Calculated properties

HSE predicts that a vanadium substitutional on In in cubic In<sub>2</sub>O<sub>3</sub> (charge 0, spin 1, on the In site with 6 O at a mean 2.19 Å, about C2 symmetry, nucleus: In with 6 O at 2.12 to 2.25 Å, 3.82 Å from the atom with the most spin, mean of 2 alike) (remark: rough, as it's sensitive to the k-mesh; the isotropic part lacks core polarization) has a smallest-magnitude principal component of the indium-115 hyperfine interaction of 2.54 MHz, a principal ¹¹⁵In hyperfine coupling constant of intermediate magnitude of 3.12 MHz and a ¹¹⁵In HFC tensor principal value of greatest magnitude of 3.87 MHz.